Simulation summary

Re7B3 (P63mc) by rev-vdW-DF2 => density of states within about 0.4 eV of the Fermi energy 0.517 states/eV per atom
PbZnSSe (10-10) surface (P6<sub>3</sub>mc), 10.2 Å film by PBE => γ<sub>surf</sub> 0.1 J m-2
wurtzite zinc(II) selenide (11-20) surface, 4.0 Å film by HSE06@PBE => conduction band minimum below the vacuum level 3.1 eV; vs expt.: ZnSe (F-43m): electron affinity 4.1 eV
aluminum oxide chloride (Pmmn), P substitutional on O, 1 in 8 by r2SCAN+D3(BJ) => unit-cell parameter a 3.131 Å, lattice parameter b 3.828 Å, lattice parameter c 7.739 Å, average distance from the dopant site to its 4 nearest neighbors 2.381 Å, ΔV<sub>atom</sub>/V<sub>atom</sub> 5.733 %
tetragonal tungstic oxide (100) surface (P4/ncc), 13.1 Å film by r2SCAN => γ<sub>surf</sub> 0.9 J m-2
ordered Ga<sub>0.5</sub>Al<sub>0.5</sub>N (11-20) surface (P3m1), 4.7 Å film by PET-MAD-S 1.6 (machine-learned potential) => γ<sub>surf</sub> 2.2 J m-2
scheelite thorium germanate (001) surface, 14.3 Å film by r2SCAN => conduction band minimum below the vacuum level 2.5 eV
AuAgAl (11-20) surface (R3m), 7.4 Å film by MACE-MPA-0 (machine-learned potential) => γ<sub>surf</sub> 0.8 J m-2
vanadium dioxide(R), (100) facet, 9.1 Å film by r2SCAN (remark: doubtful) => work function φ 5.8 eV; vs expt.: VO2 (P21/c): work function 4.81 eV
MnCo<sub>2</sub>Si, thin (110)-oriented layer, about 8 Å thick, with Ni for the outermost Co by r2SCAN => density of states within about 0.2 eV of the Fermi energy 0.464 states/eV per atom, spin polarization P close to the Fermi level -2.68 %, maximum spin magnetic moment on a single atom 3.768 μB
ordered Sn<sub>0.75</sub>Si<sub>1.25</sub>C (Pm) by PBE => formation energy 0.6 eV per atom
Ti<sub>3</sub>IrSi<sub>4</sub> (Pm), Ge substitutional on Si (site 2 of 4), 25% Ge by PBEsol (remark: doubtful: the average over energy may be far from the value at the Fermi level itself, and can even change the other way) => density of states within about 0.4 eV of the Fermi energy 0.556 states/eV per atom